1. Li$_2$InGaSe$_4$ (space group I$\bar{4}$, tetragonal): r²SCAN+D3(BJ)-ATM calculated band gap 2.43 eV